First-principles data

With r2SCAN+rVV10, we obtain for the (010) surface plane of Sn$_{2}$TeSe [P2$_{1}$] a γ$_{surf}$ of 0.26 J/m^2.